Crystal; Space group; Case; Functional; Lowest ω_opt(Γ) (< 0 if imaginary) [cm⁻¹]
rhombohedral InSe; -; +2.25% axial strain in the [11-20] direction; PBE+D3(BJ); 37.78
monoclinic AgP2; P21/c, no. 14; +4.5% shear deformation between [001] and [010]; PW91; 55.75
rhombohedral NiCoAl5; R3m, no. 160; -; PET-OMat-S (machine-learned potential); 59.81
Al4NPAs2; P-42m; -; PET-OMat-S (machine-learned potential); 107.5